Computed values

hexagonal GaN was studied in PW91, where its lowest zone-center optical phonon frequency (negative if imaginary) equals 133.5 1/cm.
Hf2ZrS6 (C2/m, No. 12) (-3% biaxial strain in the (001) plane) was studied in PBE+D3(BJ), where its lowest zone-center optical phonon frequency (negative if imaginary) equals 55.47 1/cm.
Within GFN1-xTB (tight binding), ordered InP0.25As0.75 (P-43m, No. 215) (+0.8% uniaxial strain along [111]) is found to have a lowest zone-center optical phonon frequency (negative if imaginary) of 19.82 1/cm.
Within CHGNet 0.3.0 (machine-learned potential), Be12Pt (I4/mmm, No. 139) (+0.75% uniaxial strain along [001]) is found to have a lowest zone-center optical phonon frequency (negative if imaginary) of 44.00 1/cm.